When the (103) surface of La3P2S (Immm) is calculated with r2SCAN+rVV10, the surface energy is 0.83 J/m2.
When the (111) surface plane of silver sesquioxide (Ag₂O₃) (Fdd2) is calculated with DFT-r2SCAN, the surface energy is 0.85 J/m2.
We ran DFT-r2SCAN on the (101̄2) surface plane of SrCuGe (P6̄m2) and found that its surface energy is 0.98 J/m2.
When the (0001) surface plane of hexagonal Laves phase TaCr₂ (NSP calculation) is calculated with DFT-r2SCAN, the surface energy is 3.68 J/m2.
We ran DFT-r2SCAN on the (001) surface of LaMg4Ag2 (P42/mnm) and found that its surface energy is 0.97 J/m2.
When the (101̄4) surface plane of BiInS₂ (R3̄m) is calculated with r2SCAN+rVV10 (remark: perhaps lowered by a distortion), the surface energy is 0.35 J/m2.
We ran DFT-r2SCAN on the (0001) surface plane of RbLuO₂ (R3̄m) and found that its surface energy is 0.63 J/m2.
We ran DFT-r2SCAN on the (001) surface plane of BaSr₃Ti₄O₁₂ (P4/mmm) and found that its surface energy is 1.10 J/m2.
We ran DFT-r2SCAN on the (201) surface plane of melilite-type distrontium zinc disilicate and found that its surface energy is 1.12 J/m2.
When the (101̄3) surface plane of ScTiO (P3̄m1) is calculated with DFT-r2SCAN, the surface energy is 1.51 J/m2.
We ran DFT-r2SCAN on the (100) surface of Ba2Ru3O8 (C2/m) and found that its surface energy is 0.72 J/m2.
When the (11-1) surface of Cu2Ga2Se3S (C2) is calculated with r2SCAN+rVV10, the surface energy is 0.59 J/m2.
We ran r2SCAN+U on the (100) surface plane of CaLaCrTiO₆ (P2₁) and found that its surface energy is 1.36 J/m2.
We ran DFT-r2SCAN on the (101̄1) surface plane of Zr₅Sn₂C₃ (R3̄m) and found that its surface energy is 1.90 J/m2.
When the (210) surface plane of MnNiSi₂ (P2₁) is calculated with DFT-r2SCAN, the surface energy is 1.73 J/m2.
We ran r2SCAN+rVV10 on the (114) surface of Hg4TeSeS2 (I-42m) and found that its surface energy is 0.29 J/m2.
We ran DFT-r2SCAN on the (110) surface plane of Ti₄Rh₃ (I4/mmm) and found that its surface energy is 1.86 J/m2.
When the (116) surface of PrNi2Sn2 (I4/mmm) (no spin) is calculated with r2SCAN+rVV10, the surface energy is 1.25 J/m2.
We ran DFT-r2SCAN on the (110) surface plane of BaLaMgRuO₆ (I4̄) (remark: may be polar) and found that its surface energy is 1.30 J/m2.
We ran r2SCAN+rVV10 on the (145̄0) surface plane of ScAs₃S₆ (R3̄) (remark: perhaps lowered by a distortion) and found that its surface energy is 0.17 J/m2.
When the (112̄3) surface plane of Ta₅N₆ (P6₃/mcm) is calculated with DFT-r2SCAN, the surface energy is 2.22 J/m2.
We ran DFT-r2SCAN on the (100) surface plane of TiGe₂O₆ (P4₂/mnm) and found that its surface energy is 1.04 J/m2.
When the (013) surface plane of Pb₃SnO₈ (Immm) is calculated with DFT-r2SCAN, the surface energy is 1.09 J/m2.
When the (211) surface of BeHgSi2Sb4 (I-4) is calculated with DFT-r2SCAN, the surface energy is 0.54 J/m2.
We ran DFT-r2SCAN on the (201̄) surface plane of Mo₆Fe₁₁C₅ (C2/m) and found that its surface energy is 2.68 J/m2.
When the (11-20) surface of Ca4Se3S (R3m) is calculated with r2SCAN+rVV10, the surface energy is 0.59 J/m2.
We ran DFT-r2SCAN on the (321) surface of Ta3Sb (Pm-3n) and found that its surface energy is 2.14 J/m2.
When the (010) surface plane of SrGa₂Te₄ (Cccm) is calculated with r2SCAN+rVV10, the surface energy is 0.45 J/m2.
When the (102) surface plane of TaNiP₂ (Pnma) (NSP calculation) is calculated with DFT-r2SCAN, the surface energy is 1.70 J/m2.
When the (110) surface plane of PdS₂Cl₆ (P1̄) is calculated with r2SCAN+rVV10, the surface energy is 0.19 J/m2.
When the (102) surface plane of LaBiTe (Pnma) is calculated with r2SCAN+rVV10 (remark: perhaps lowered by a distortion), the surface energy is 0.71 J/m2.
When the (10-13) surface of Y2ZrN3 (P-3m1) is calculated with DFT-PBEsol, the surface energy is 1.67 J/m2.